| compound | space group | system | theory | remark | isotropic ⁶⁹Ga hyperfine coupling a [MHz] | axial ⁶⁹Ga hyperfine coupling b (A∥ = a + 2b) [MHz] |
|---|---|---|---|---|---|---|
| wurtzite gallium mononitride | - | S-Mn pair (S_N–Mn_Ga), charge 0, spin 5/2, about Cs symmetry, nucleus: Ga with 4 N at 1.91 to 1.96 Å, 3.02 Å from the atom with the most spin, mean of 2 alike | DD-PBE0 on HSE06 geometries | the isotropic part lacks core polarization | 6.90 | 0.61 |
| zinc blende gallium monoarsenide | F-43m, No. 216 | vacancy-Sn pair (V_As–Sn_Ga), charge +1, spin 1/2, about Cs symmetry, nucleus: Ga with 4 As at 2.45 to 2.47 Å, 4.15 Å from the atom with the most spin | r2SCAN on HSE06 geometries | this charge is never the stable one; the isotropic part lacks core polarization; in a test radical the isotropic part was over 25% off the all-electron value | 138 | 6.11 |
| monoclinic gallium sesquioxide | - | Ti-Li pair (Ti_Ga–Li_Ga), charge +2, spin 3/2, on the Ga site with 4 O at a mean 1.84 Å and the Ga site with 6 O at a mean 2.00 Å, about Cs symmetry, nucleus: Ga with 4 O at 1.82 to 1.89 Å, 3.54 Å from the atom with the most spin, mean of 2 alike | HSE06 hybrid DFT | the ground state is unsure; the isotropic part lacks core polarization | -25.9 | 0.41 |